compound, system, method, remark, Rh-O distance in the transition state (breaking bond) [Å], net Bader charge on the adsorbate in the transition state [e], zero-point correction to the forward barrier [eV]
"O elimination from adsorbed RhO(cod), giving Rh(cod)* and O*, on Rh(100)", "cod: 1,5-cyclooctadiene", rev-vdW-DF2, the saddle has no imaginary mode on a rigid slab, 2.94, -0.51, -0.03